According to DFT-PBEsol, AcZn2PAsN3 [Cm] has a hole mass (harmonic mean over directions) of 0.932 m_e.
According to BEEF-vdW, ordered MgS0.8Se0.2 [I4/mmm] has a hole mass (harmonic mean over directions) of 0.508 m_e.
According to TASK, In5AlP6 [P3m1] has a hole mass (harmonic mean over directions) of 0.312 m_e.
At the DFT-PBEsol level, Ba4SbI4Cl [Immm] shows a hole mass (harmonic mean over directions) of 0.581 m_e, a shear modulus (Hill average) of 9.05 GPa, a Young's modulus (Hill average) of 23.53 GPa, a highest zone-centre vibration of the computed cell of 126.7 cm⁻¹, a Poisson's ratio (Hill average) of 0.300 and a longitudinal speed of sound in a polycrystal of 2.624 km/s.
According to DFT (LDA), InGa3Al2P6 [Pmm2] has a hole mass (harmonic mean over directions) of 0.367 m_e.
At the DFT (LDA) level, Mg5HgS2Te4 [P3m1] shows a hole mass (harmonic mean over directions) of 0.231 m_e.
According to DFT-r2SCAN, Al2B4N5P [R3] has a hole mass (harmonic mean over directions) of 1.144 m_e, a shear modulus (Hill average) of 138.1 GPa, a Young's modulus (Hill average) of 342.3 GPa, an elastic constant C11 of 525.6 GPa and an elastic constant C12 of 139.4 GPa.
At the DFT-r2SCAN level, InGa2P2As [Imm2] shows a hole mass (harmonic mean over directions) of 0.187 m_e.
According to DFT-r2SCAN, Al2NP [Pmc2_1] has a hole mass (harmonic mean over directions) of 0.449 m_e.
According to EV93, FrKTiCl6 [F-43m] (remark: doubtful) has a hole mass (harmonic mean over directions) of 2.243 m_e.
According to mTASK, LiTaO2 [P6_3/mmc] has a hole mass (harmonic mean over directions) of 0.661 m_e.
At the DFT-PBEsol level, ordered Hg0.25Zn0.5Cd0.25S0.25Se0.75 [Cm] shows a hole mass (harmonic mean over directions) of 0.110 m_e, a shear modulus (Hill average) of 21.36 GPa, a Young's modulus (Hill average) of 57.30 GPa, a highest zone-centre vibration of the computed cell of 270.3 cm⁻¹, an energy of mixing from HgZn3SSe3 and HgCd3SSe3 in the Cm structure of 6.527 meV/atom and a Poisson's ratio (Hill average) of 0.341.